Calculated properties

| Formula | System | Functional | Remark | Result |
|---|---|---|---|---|
| gas-phase reaction SnMe(OMe)3 → SnMe(OMe)2 + OMe | - | a collision-limit estimate on ωB97M-V//PBE0-D3(BJ) | not checked against measurements | log10 of an upper bound on the high-pressure rate constant in s⁻¹ at 200 °C -15.4; log10 of an upper bound on the high-pressure rate constant in s⁻¹ at 300 °C -9.3; log10 of an upper bound on the high-pressure rate constant in s⁻¹ at 400 °C -5.0 |
| the aqueous cleavage of the Ge-Ge bond of Ge(GeH3)(OH)2-GeH3 (a cluster model of germanium) by H3PO4 | 3 further explicit waters, etchant at 1 mol/L, associative path | ωB97M-V/SMD//B3LYP-D4 | this method missed its lab check; the change with temperature is unreliable; ωB97M-V's barriers for Ge and SiGe are far above those from measured etch rates | activation free energy at 80 °C (largest rise from the reactants or any earlier minimum) 156.2 kJ/mol; log₁₀(k_TST/s⁻¹) per bond (80 °C, [etchant] = 1 M) -10.2; activation free energy at 160 °C (largest rise from the reactants or any earlier minimum) 175.3 kJ/mol; log₁₀(k_TST/s⁻¹) per bond (160 °C, [etchant] = 1 M) -8.2 |
| amorphous oxide with a metal composition of In:Ga:Zn = 1:3:6 | O atom (neighbours Ga at 1.81 Å (which has 3 O), Ga at 1.83 Å (3 O), Zn at 2.04 Å (4 O); 2.63 Å from the defect) at an O vacancy holding one H (charge 0; as H on metal; the missing O was bonded to 1 Ga and 3 Zn; nearest metals Ga at 1.8 Å, Zn at 1.9 Å, Zn at 2.2 Å, Zn at 2.7 Å and Zn at 3.3 Å) | HSE06 on r2SCAN geometries | a learned potential made the glass; this form is never the stable one in HSE06 | l = 0 component of the spin population in the atom's PAW augmentation sphere 0.005 electrons; α minus β p-electron population in the atom's PAW sphere 0.054 electrons |
| perovskite polymorph of PbTiO3 | orthorhombic Amm2 film, (001) epitaxy, isotropic in-plane strain +3%, pseudocubic b ≥ a | DFT-LDA | not checked against measurements; functionals give different space groups | unit-cell edge length a 4.041 angstrom; b lattice parameter 4.041 angstrom; c-axis lattice constant 3.787 angstrom; V/f.u. 61.83 Å3; average M–X–M angle between connected octahedra 165.2 ° |